With r2SCAN, we obtain for Fe substituting for In (Fe_{In}) in SrLa2InN (space group #10) (1 in 6) an electronic DOS in a window of about ±0.4 eV centered on the Fermi energy of 0.399 states/eV per atom. Calculations on a neutral missing Cd atom (v_{Cd}) in Yb5Cu2Cd (space group #140) (32-atom cell) with r2SCAN (remark: doubtful: the average over energy may be far from the value at the Fermi level itself, and can even change the other way) yield an electronic DOS in a window of about ±0.4 eV centered on the Fermi energy of 6.642 states/eV per atom. With PBEsol, we obtain for Hf3ZnO (space group #63) an electronic DOS in a window of about ±0.4 eV centered on the Fermi energy of 0.607 states/eV per atom, an isotropic shear modulus μ (Hill approximation) of 85.23 GPa, an E_VRH of 217.2 GPa, a highest phonon frequency at q = 0 for the cell used in the calculation of 452.3 cm-1, a ν_VRH of 0.274 and a longitudinal acoustic velocity (polycrystalline average) of 4.609 km/s. Calculations on hexagonal BaFeO3 with r2SCAN yield an electronic DOS in a window of about ±0.4 eV centered on the Fermi energy of 0.231 states/eV per atom, a spin polarization near the Fermi level of -90.75 % and a largest on-site spin moment of 3.764 μB. Calculations on a neutral missing Pt atom (v_{Pt}) in Zr2TiPtSi4 (space group #6) (32-atom cell) with optB88-vdW yield an electronic DOS in a window of about ±0.4 eV centered on the Fermi energy of 0.513 states/eV per atom. Calculations on a neutral native Pt interstitial (Pt_{i}) in IrPtGe (space group #216) (24-atom cell) with HSE06 yield an electronic DOS in a window of about ±0.4 eV centered on the Fermi energy of 0.274 states/eV per atom. With LDA, we obtain for Cu substituting for Rh (Cu_{Rh}) in SmRh2 (space group #227) (25% Cu) an electronic DOS in a window of about ±0.4 eV centered on the Fermi energy of 2.233 states/eV per atom, a spin polarization near the Fermi level of 76.27 %, a total magnetic moment per cell of 11.03 μB and a largest on-site spin moment of 5.949 μB. With LDA, we obtain for TaS2 (space group Cm) an electronic DOS in a window of about ±0.4 eV centered on the Fermi energy of 0.523 states/eV per atom.